Computed values

When Pb4AsTe2Br [P1, no. 1] (Cm configuration) is calculated with DFT (PBE), the total-energy difference E − E(ordered C2/m) is 0.601 meV atom⁻¹.

When Pb2STe [C2/m, no. 12] (R-3m configuration) is calculated with DFT (PBEsol), the total-energy difference E − E(ordered C2/m) is -18.88 meV atom⁻¹.

We ran DFT-LDA on CaZrC4 [P2/m] (P-1 order with 67% unlike pairs) (remark: doubtful: it includes the strain energy of another functional's geometry) and found that its total-energy difference E − E(ordered C2/m) is 92.01 meV atom⁻¹.

When HfZrN2 [P2/m, no. 10] is calculated with SevenNet-l3i5 (machine-learned potential), the total-energy difference E − E(ordered C2/m) is 9.377 meV atom⁻¹.

We ran SevenNet-0 (machine-learned potential) on Zr2CN [C2/m, no. 12] and found that its total-energy difference E − E(ordered C2/m) is -2.729 meV atom⁻¹.

We ran PW91 on Ti2CrN3 [C2/c] (remark: doubtful: it includes the strain energy of another functional's geometry) and found that its total-energy difference E − E(ordered C2/m) is -0.989 meV atom⁻¹.

When AlTaO4 [C2/m] (P-1 order with 65% unlike pairs) is calculated with MACE-MPA-0 (machine-learned potential), the total-energy difference E − E(ordered C2/m) is 61.17 meV atom⁻¹.

We ran DFT (PBE) on KNaGa2O4 [P-1, no. 2] (remark: doubtful: it includes the strain energy of another functional's geometry) and found that its total-energy difference E − E(ordered C2/m) is 2.338 meV atom⁻¹.

We ran MACE-MPA-0 (machine-learned potential) on Li2TaNbO6 [C2] and found that its total-energy difference E − E(ordered C2/m) is -0.336 meV atom⁻¹.

When YScN2 [Cm, no. 8] is calculated with DFT (PBEsol), the total-energy difference E − E(ordered C2/m) is -4.917 meV atom⁻¹.